cubic Y3RbF10(100) (space group Fm-3m), Y termination above a half-occupied layer of Rb and 4 F
functional: r2SCAN meta-GGA
outer atoms move out from slab middle (Y): -1.11 Å